At the r2SCAN level, Pt on Ga's site in wurtzite GaN (P63mc) (charge -1, 2 unpaired electrons) shows a shortest Pt–N interatomic distance of 2.07 Å, a k_stretch(Pt–N) for the nearest N of 7.4 eV/Å², a d(Pt–N) for the 2nd–4th nearest N atoms of 2.20 Å and a bond-stretching force constant between platinum and each of its 2nd to 4th closest nitrogen atoms of 5.2 eV/Å².